gas-phase dissociative ionization e⁻ + SnMe3(vinyl) → SnMe2(vinyl)⁺ + CH3 + 2 e⁻ by ωB97M-V//ωB97X-D3(BJ) (remark: not checked against measurements) => thermochemical threshold energy at 0 K 9.23 eV
the gas-phase dissociative ionization e⁻ + ZrCl2Br2 → ZrClBr2 + Cl⁺ + 2 e⁻ by B2GP-PLYP-D3(BJ)//ωB97X-D3(BJ) (remark: not checked against measurements) => thermochemical threshold energy at 0 K 17.83 eV